fluorite-type CoSi₂(111)/Cl (8.2 nm⁻²)/CoSi₂(111) junction with both leads Si-terminated, listed from the bottom up, close-packed rows parallel, the two leads aligned / GGA-PBEsol (remark: the same calculation in r2SCAN missed its lab check; an idealized interface; a lead's crystal is distorted beside the interface; a small or negative work is unsure; a lower structure may exist) / lowest work of separation over all cuts 0.09 J m⁻²
the Σ25 (710)[001] symmetric tilt grain boundary in β-Sn / GGA-PBEsol (remark: not checked against measurements; may depend on the cell's size; the boundary is a wide layer) / separation work 0.81 J m⁻²